Calculated properties

At the optB86b-vdW on r²SCAN geometries level, cobalt diffusion by exchange with a vacancy in Ni3Si in #221 (substituting for Ni, as a complex with a vacant Ni site) shows a Co magnetic moment in the lowest-energy configuration of 0 μ_B.
At the GGA-PBEsol level, the solute Co on the (111) surface of Ir in #225 (stepped (332) slab, no reconstruction, step type: B (close-packed, triangular microfacet), terrace width: 12.5 Å, coverage: 1 Co per 8.1 Å of step, adatom site: terrace hcp) shows a magnetic moment on the Co atom of 1.8 μ_B.